First-principles data

compound, system, method, remark, base-10 logarithm of the rate constant for desorption of the intact molecule in s⁻¹ at 250 °C, base-10 logarithm of the rate constant for desorption of the intact molecule in s⁻¹ at 400 °C
amorphous SiO2 with 4.1 OH per nm², "Si2Cl6 adsorbed on a full inhibitor layer of (dimethylamino)trimethylsilane (bound by SiMe3(NMe2) + H* → SiC3H9* + C2H7N; 2.8 per nm²), less one molecule per cell,, 1.45 nm² cell", transition-state theory on ωB97M-V//r2SCAN+rVV10, not checked against measurements; one patch of a glass that a learned potential made; the slab has a lower form; with estimated vibrations, 11.9, 13.0